Compound	Case	Theory	Shortest bond from adsorbate Rh to surface Rh [Å]	Shortest bond from adsorbate O to surface Rh [Å]	Longest Rh-C bond length within the adsorbate [Å]	Longest C-C bond length within the adsorbate [Å]	Rh-O bond length within the adsorbate [Å]
RhO(cod) adsorbed on Rh(211)	cod: 1,5-cyclooctadiene	rev-vdW-DF2	2.72	1.95	2.21	1.54	2.13